Computed values

NaPSe3 (C2/m), (110) surface, 12.0 Å film by HSE => electron affinity (EA) 3.85 eV
Cd3S2Se (Cc), (010) surface, 7.3 Å film by HSE => electron affinity (EA) 3.98 eV